Calculated properties

Compound & Symmetry & System & Functional & Remark & Result \\
\hline
Heusler MnFe2Al & - & - & DFT (PBE) & - & formation energy from the elements -0.19 eV atom⁻¹ \\
Ag2MnV3O8 & R3m, rhombohedral & - & hybrid DFT (HSE06) & not the ground state & highest spin magnetic moment among all atomic sites 4.492 Bohr magnetons \\
Ta2WMo3 & Amm2 & - & PW91 & - & density of electronic states g(E) within roughly 0.2 eV on either side of the Fermi level 0.510 states/eV per atom \\
SnSi3Ge4 & P-4m2, tetragonal & +1.6% strain along [001], no Poisson relaxation & PET-MAD-S 1.6 (machine-learned potential) & without LO-TO splitting & highest optical phonon frequency at Γ 393 1/cm \\
CrInF5 & Immm, orthorhombic & - & LAK & - & computed bandgap 0.74 eV \\
VMo2NbO8 & Pmmm, orthorhombic & at p = 6 GPa & DFT (r2SCAN) & doubtful & cell volume per atom 10.7 Å³/atom \\
Pb2AsNbO6 & Pmm2, orthorhombic & - & DFT (PBEsol) & - & cell volume per atom 14.4 Å³/atom \\
InGaPAs & P-4m2 & -1.2% biaxial strain in the (110) plane & DFT (PBE) & - & lowest optical phonon frequency at Γ (imaginary shown as negative) 52.22 1/cm \\